Calculated properties

With PBE0@PBE, we obtain for a 2D form of Hf3S4Se2 [Cm] (2 layers) an ionization energy of 6.69 eV. With GGA-PBE, we obtain for the (0001) face of D019 Ti3Sn [P6_3/mmc] (4.8 Å film) a surface energy of 1.49 J/m². With r2SCAN+D3(BJ), we obtain for Au2CuSn3 [P6_3/mmc] a density of states within about 0.4 eV of the Fermi level of 0.319 states/eV per atom. Calculations on a neutral N monovacancy (V_N) (site 6 of 8) in GeSi2N4 [Pm] (28-atom cell) with r²SCAN yield a calculated widest gap near the Fermi level of 1.097 eV and a calculated gap between filled and empty levels of 0.000 eV. With GGA-PBEsol, we obtain for the (101) face of KFe2As2 [I4/mmm] (3.6 Å film) a density of states within about 0.2 eV of the Fermi level of 0.665 states/eV per atom, a spin polarisation near the Fermi level of -75.17 % and a largest spin moment on one atom of 2.376 μB. Calculations on Pd4Ag5Sn3 [P3m1] with LDA yield a density of states within about 0.4 eV of the Fermi level of 0.367 states/eV per atom. With GGA-PBE, we obtain for the (110) surface of SnSi2 [Imma] (5.8 Å film, hydrogen-capped) a calculated band gap of 2.15 eV. With GGA-PBEsol, we obtain for Na5SrCaP3 [I-4m2] (remark: doubtful: it includes the strain energy of another functional's geometry) a formation energy of -0.58 eV per atom. With revPBE+D3(BJ), we obtain for an As dopant on a P site (As_P) in Al3PSb2 [Cm] (1 in 5) a substitution energy of 0.29 eV. Calculations on a Cu dopant on a Ni site (Cu_Ni) in Fe3Co2Ni [P-3m1] (1 in 6) with GGA-PBE yield a density of states within about 0.4 eV of the Fermi level of 0.970 states/eV per atom, a spin polarisation near the Fermi level of -69.14 %, a net spin moment of the cell of 73.74 μB and a largest spin moment on one atom of 2.762 μB. With HSE06+D3(BJ), we obtain for Zn8Se2Te3S3 [Pm] a calculated band gap of 1.87 eV. Calculations on substitutional B (B_C) (site 2 of 2) in C [R-3m] (1 in 64) with rVV10 (remark: doubtful) yield a substitution energy of 0.90 eV. Calculations on the (0001) surface of Re [P63/mmc] (11.2 Å film) with WC yield a density of states within about 0.2 eV of the Fermi level of 0.592 states/eV per atom. Calculations on the (11-20) face of ThAg2 [P6/mmm] (12.0 Å film) with LDA yield a work function of 4.05 eV. Calculations on fluorite-type Al2Cu with r²SCAN yield a density of states within about 0.2 eV of the Fermi level of 0.269 states/eV per atom and a mean Fermi velocity of 11.86 10⁵ m/s. Calculations on the (001) face of Li9Al4 [C2/m] (5.2 Å film) with r2SCAN+D3(BJ) yield a density of states within about 0.2 eV of the Fermi level of 0.292 states/eV per atom. With GGA-PBEsol, we obtain for a thin (001)-oriented layer of SnBi (about 10 Å thick, with Al for the outermost Sn) a mean distance to the nearest neighbour of 2.917 Å, a height between the outermost atoms of 6.992 Å and a distance from a replaced site to the nearest atom of the rest of the film of 2.876 Å. Calculations on a sheet of PbBr2 [Cmce] (1 layer) with HSE06@PBE yield an electron affinity of 3.95 eV. With PBEsol+U, we obtain for the (100) surface of TiSiO4 [Cmmm] (9.5 Å film) (remark: doubtful: it includes the strain energy of another functional's geometry) a surface energy of 0.97 J/m². With GGA-PBE, we obtain for the (100) surface of Al5N3As2 [I-4m2] (5.3 Å film) a surface energy of 1.03 J/m². With GGA-PBEsol, we obtain for a neutral Cu monovacancy (V_Cu) (14-fold site) in NiCu3Al4 [Pmmm] (32-atom cell, from the pure elements) a formation energy of 0.29 eV. Calculations on the (100) face of CdZnTe2 [Pmn2_1] (4.5 Å film) with PBE0@PBE yield a calculated band gap of 3.87 eV. With GGA-PBEsol, we obtain for AlInGa2P3As [Pm] (remark: doubtful) an electron effective mass of 0.22 electron masses. Calculations on a thin (100)-oriented layer of Pt3Au2Cu (about 9 Å thick (on the ordered crystal's own axes), with Ni for the outermost Au) with GGA-PBE yield a work function of 4.90 eV.